Simulation summary

At the PBEsol level, AuAl (space group P21/m) shows a magnetic moment per atom of 0.0 Bohr magnetons per atom.

According to r2SCAN, the ScVP(210) surface (space group Pnma) has a work function φ of 3.8 eV.

At the Boltzmann equation in r²SCAN+rVV10 level, indium(III) sulfide (In2S3) (space group R-3c) shows a relative coherence contribution to the lattice thermal conductivity at 300 K (BTE, r2SCAN) of 5.54 %, a ratio of maximum to minimum directional lattice thermal conductivity at 300 K from the Boltzmann transport equation with the r2SCAN functional of 1.25, a minimum over directions of the lattice thermal conductivity κl at 300 K from r2SCAN Boltzmann transport of 3.79 W/m·K, a mean fractional phonon linewidth at T = 300 K from r²SCAN Boltzmann transport calculations of 2.78 % and an average lattice thermal conductivity at 300 K from the Boltzmann transport equation with r2SCAN of 4.10 W/m·K.

At the r²SCAN+U level, Cr2GeO6 (space group P42/mnm) shows a bulk modulus B of 250 GPa.

At the PBEsol level, ordered Sc1.5Al0.5N (space group P63/mmc) shows a bulk modulus B of 133 GPa.

At the Meep, on r²SCAN with the gap of VASP's r²SCAN+rVV10 level, LiCu2O2 (space group Pnma) (gap: own, wavelength: 365, period: 100, width: 30, height: 150) shows a wire-grid extinction ratio (ER) at λ = 365 nm of 14.5 dB and a WGP transmittance at 365 nm of 71 %.

At the r2SCAN level, Ba2SrMoO6 (space group P21/c) shows a bulk modulus B of 111 GPa.

At the r²SCAN+rVV10 level, ZnSiSb2 (space group I-42d) shows a r2SCAN Boltzmann-transport lattice thermal conductivity κl along the best-conducting direction at 300 K of 21.71 W/m·K.

According to r²SCAN+rVV10, Ag2CdSiTe3Se (space group Cm) has a lattice thermal conductivity along the a axis at 300 K from the Boltzmann transport equation with r2SCAN of 0.61 W/m·K, a κ_lat,b (300 K, BTE, r2SCAN) of 0.59 W/m·K, a r2SCAN BTE lattice thermal conductivity along c at 300 K of 0.51 W/m·K, a phonon mean free path at 50% cumulative lattice thermal conductivity at 300 K (BTE, r2SCAN) of 12.9 nm, a mean κ_lat at 300 K with no phonon–isotope scattering (r2SCAN phonon BTE) of 0.55 W/m·K and a four-phonon scattering fraction for heat-carrying modes at 300 K from the Boltzmann transport equation with r2SCAN of 28.5 %.

According to r2SCAN, Sc2SiSe (space group Cmcm) has a bulk modulus B of 93 GPa.

At the Meep, on r²SCAN level, MnPt12In3 (space group Im-3m) shows a wire-grid extinction ratio (ER) at λ = 248 nm of 22.5 dB and a WGP transmittance at 248 nm of 44 %.

At the r2SCAN level, Y2Cu2Hg (space group Cmmm) shows a formation energy from the elements of -0.4 eV/atom.

At the r2SCAN level, SrAg4Ge2 (space group Cmmm) shows a bulk modulus B of 73 GPa.

According to a photodiode's simulation (drift-diffusion, with HSE06's gap and AMSET on r²SCAN's bands), Ca2HfO4 (space group Pbam) (remark: for evenly absorbed light, since the calculation absorbs none) has a photodiode f_3dB of 1.50 GHz and a photocurrent density at saturation of 888.3 A/cm².

At the r2SCAN level, the Fe5Ir(130) surface (space group Cmmm) shows a specific surface energy of 2.6 J/m^2.

At the r2SCAN level, Rb4HfO4 (space group P21/c) shows a magnetic moment per atom of 0.0 Bohr magnetons per atom.

According to r2SCAN, ZrRh2Cu (space group Fm-3m) has a cell volume per atom of 15 Å³/atom.

At the a fit to the RPA's screening (on r²SCAN's bands) level, ordered AlSb0.125P0.875 (space group F-43m) shows an inverse range of the dielectric screening of 1.20 Å⁻¹.

At the strained cells' stresses (r²SCAN+rVV10) level, magnesium cyanamide (MgCN2) (space group R-3m) shows a longitudinal modulus used as AMSET input of 146 GPa.

According to r²SCAN+U, CaMg3Ti4O12 (space group Im-3) has a mass density of 4.00 g cm⁻³ and a formation energy with respect to competing phases of 65 meV atom⁻¹.

According to r²SCAN+U, Cs2CoO3 (space group Cmce) has a cell volume per atom of 22 Å³/atom.

At the optB86b-vdW level, Ba2AuBi (space group Fm-3m) shows a mass density of 8.04 g cm⁻³ and a formation energy with respect to competing phases of -2 meV atom⁻¹.

At the r2SCAN level, TlNi3O6 (space group C2/m) shows a computed band-gap energy of 0.4 eV.

According to r2SCAN, the CuPtO2(010) surface (space group Pmna) has a specific surface energy of 1.4 J/m^2.

According to r²SCAN+rVV10, Ga2BiAs (space group P-4m2) has a formation energy from the elements of -0.2 eV/atom.

According to r²SCAN+U, Ca6YMn(BO3)6 (space group P-1) has a shear modulus of 39 GPa and an elastic modulus (E) of 97 GPa.

At the r2SCAN level, CuHg2AlS4 (space group I-4) shows a mass density of 5.91 g cm⁻³, a formation energy with respect to competing phases of 17 meV atom⁻¹ and a cohesive energy of the solid of 3.11 eV/atom.

According to r²SCAN+rVV10 with independent particles and HSE06's gap, where absorption reaches 1 per μm, Sb3AsS6 (space group Pmc21) (remark: by direct transitions alone, 0.19 eV above the indirect gap) has an absorption onset (α = 1 μm⁻¹) of 1.64 eV.

According to r2SCAN, ScZn2Ge (space group P4/mmm) has a mass density of 6.30 g cm⁻³, a formation energy with respect to competing phases of 40 meV atom⁻¹ and a N(EF) of 0.26 per eV per atom.

At the evGW0 level, Al5As3S3 (space group Pmm2) shows a computed band-gap energy of 3.0 eV.

At the r²SCAN+U level, calcium metavanadate (CaV2O6) (space group C2/m) shows an ε∞ of 3.73, a frequency of the lowest-lying optic mode at the zone centre of 114 cm^-1, a top of the phonon spectrum at Γ with the LO–TO correction applied of 1052 cm^-1, a lowest IR-active phonon frequency of 125 cm^-1 and a birefringence in the static limit of 1.399.

At the r2SCAN level, Zn2Sn2AsP3 (space group C2) shows a cell volume per atom of 23 Å³/atom.